Computed values

crystal; space group; method; work function [eV]
Tb₂TiAl₉(110) surface; P4/mmm; DFT-r2SCAN; 3.78